compound	symmetry	functional	calculated electronic band gap [eV]	observed
zinc-blende GaP	F-43m	revPBE	1.7	band gap = 2.24 eV (300 K)